NiLa$_2$Te [R$\bar{3}$m] by r2SCAN meta-GGA → volume 29.9 Å³ per atom
GaPtCa$_2$O$_6$ [R$\bar{3}$], external pressure of 12 GPa by r2SCAN meta-GGA → volume 10.6 Å³ per atom
N$_2$S$_3$O$_2$ [C2/c], external pressure of 8 GPa by r2SCAN+D3(BJ) → volume 13.0 Å³ per atom
NiB$_4$ [R$\bar{3}$m] by HSE06 hybrid DFT → volume 7.2 Å³ per atom